{"formula": "strontium zirconium oxide (SrZrO3)", "sg": "Cmcm, No. 63", "xc": "PBE", "relative energy E_rel (reference: Pnma structure) [meV atom⁻¹]": 5.96}
{"formula": "silver telluride (AgTe)", "sg": "F-43m, No. 216", "xc": "LDA", "remark": "doubtful: it includes the strain energy of another functional's geometry", "relative energy E_rel (reference: Pnma structure) [meV atom⁻¹]": 81.31}